CsNSe (#38) by GGA-PBEsol => E_form 0.23 eV per atom
alpha-Si3N4 (#159) by vdW-DF-cx => hole effective mass mh* harmonically averaged over directions 1.348 mₑ